r²SCAN predicts that an O atom (bonded to 1 Ga and 2 Zn; 3.80 Å from the defect) at interstitial H (charge -1; as H on metal; nearest metals Ga at 1.6 Å, Zn at 2.4 Å, Zn at 2.4 Å, Zn at 2.8 Å and In at 3.0 Å) in a-InGaZnO4 (low density, 5.24 g/cc) (remark: such values missed their lab check; a learned potential made the glass; usually not the lowest form at this charge) has a quadrupole coupling C_Q of ¹⁷O of 4.48 MHz and a field-gradient asymmetry η of 0.43.